First-principles data

compound	space group	system	functional	remark	net spin on the atom (in its Voronoi cell) [electrons]
monoclinic HfO2	P21/c	Ca on Hf's site next to W on Hf's site, charge -2, spin 1, about C1 symmetry, nucleus: W with 7 O at 1.97 to 2.21 Å, part of the defect and with the most spin	DD-PBE0 on HSE06 geometries	-	1.481
4H-SiC	P63mc	Ga on Si's site next to interstitial H, 4H polytype, charge -1, spin 1/2, on the quasi-cubic site of Si, about Cs symmetry, nucleus: C with 4 Si at 1.88 to 1.91 Å, 2.3 Å from the atom with the most spin	r2SCAN on HSE06 geometries	this charge is never the stable one	0.039